Computed values

| Crystal | Symmetry | Theory | Mean atomic volume [Å³/atom] |
|---|---|---|---|
| tetragonal BeHgGeTe₄ | I4̄ | DFT-r2SCAN | 31 |